Simulation summary

Crystal, System, Functional, Remark, 12 eV total electron ionisation (EI) cross-section [Å²], 15 eV total electron ionisation (EI) cross-section [Å²], 20 eV total electron ionisation (EI) cross-section [Å²], 30 eV total electron ionisation (EI) cross-section [Å²], 50 eV total electron ionisation (EI) cross-section [Å²], 70 eV total electron ionisation (EI) cross-section [Å²]
gaseous ScCl3, name: scandium trichloride, binary-encounter-Bethe (BEB) theory on Hartree-Fock orbitals with an ωB97M-V threshold, not checked against measurements; Hartree-Fock's electronic state may differ from DFT's, 0.0345, 1.33, 4.59, 8.54, 11.6, 12.2
gaseous GeH2FCl, name: chlorofluorogermane, binary-encounter-Bethe (BEB) theory on Hartree-Fock orbitals with an ωB97M-V threshold, not checked against measurements, 0.0197, 0.590, 2.19, 4.70, 6.84, 7.36
gaseous PClBr2, name: dibromochlorophosphine, binary-encounter-Bethe (BEB) theory on Hartree-Fock orbitals with an ωB97M-V threshold, not checked against measurements, 0.444, 2.28, 5.82, 10.2, 13.4, 13.7
gaseous GeCl3(OSiH3), name: trichloro(siloxy)germane, binary-encounter-Bethe (BEB) theory on Hartree-Fock orbitals with an ωB97M-V threshold, not checked against measurements, 0.0964, 1.45, 5.34, 10.9, 15.5, 16.4
gaseous AlCl3, name: aluminium trichloride, binary-encounter-Bethe (BEB) theory on Hartree-Fock orbitals with an ωB97M-V threshold, not checked against measurements, 0.0108, 0.960, 3.94, 7.78, 10.8, 11.3
gaseous W(iPr)F5, name: pentafluoro(isopropyl)tungsten, binary-encounter-Bethe (BEB) theory on Hartree-Fock orbitals with an ωB97M-V threshold, not checked against measurements; Hartree-Fock's electronic state may differ from DFT's, 0.123, 0.483, 2.28, 7.11, 12.3, 14.2
gaseous AcOnBu, name: butyl acetate, binary-encounter-Bethe (BEB) theory on Hartree-Fock orbitals with an ωB97M-V threshold, not checked against measurements, 0.143, 1.07, 4.34, 10.0, 15.3, 16.9
gaseous ReO3(OMe), name: methoxotrioxorhenium, binary-encounter-Bethe (BEB) theory on Hartree-Fock orbitals with an ωB97M-V threshold, not checked against measurements; Hartree-Fock's electronic state may differ from DFT's, 0.0150, 0.367, 2.03, 5.60, 9.22, 10.5
gaseous ZnMe(O2CH), name: (formato)(methyl)zinc, binary-encounter-Bethe (BEB) theory on Hartree-Fock orbitals with an ωB97M-V threshold, not checked against measurements, 0.169, 0.803, 2.59, 5.61, 8.55, 9.53
gaseous InCl3(NH3), name: amminetrichloroindium, binary-encounter-Bethe (BEB) theory on Hartree-Fock orbitals with an ωB97M-V threshold, not checked against measurements, 0.290, 2.40, 6.08, 10.9, 15.0, 15.9
gaseous TaCl4(OH), name: tetrachloro(hydroxo)tantalum, binary-encounter-Bethe (BEB) theory on Hartree-Fock orbitals with an ωB97M-V threshold, not checked against measurements; Hartree-Fock's electronic state may differ from DFT's, 0.0797, 1.35, 5.38, 11.0, 15.7, 16.8
gaseous TeO2(OH)2, name: dihydroxodioxotellurium, binary-encounter-Bethe (BEB) theory on Hartree-Fock orbitals with an ωB97M-V threshold, not checked against measurements, 0.0177, 0.341, 1.82, 4.71, 7.65, 8.74
gaseous AsH2Cl, name: chloroarsine, binary-encounter-Bethe (BEB) theory on Hartree-Fock orbitals with an ωB97M-V threshold, not checked against measurements, 0.290, 1.30, 3.37, 5.88, 7.64, 7.79
gaseous IF3, name: iodine trifluoride, binary-encounter-Bethe (BEB) theory on Hartree-Fock orbitals with an ωB97M-V threshold, not checked against measurements, 0.0696, 0.370, 1.15, 3.19, 5.37, 6.24
gaseous TaCl5(OH2), name: aquapentachlorotantalum, binary-encounter-Bethe (BEB) theory on Hartree-Fock orbitals with an ωB97M-V threshold, not checked against measurements; Hartree-Fock's electronic state may differ from DFT's, 0.148, 1.92, 6.92, 13.7, 19.3, 20.6
gaseous GeF4(NHMe2), name: (dimethylamine)tetrafluorogermanium, binary-encounter-Bethe (BEB) theory on Hartree-Fock orbitals with an ωB97M-V threshold, not checked against measurements, 0.00798, 0.215, 1.74, 5.94, 10.5, 12.2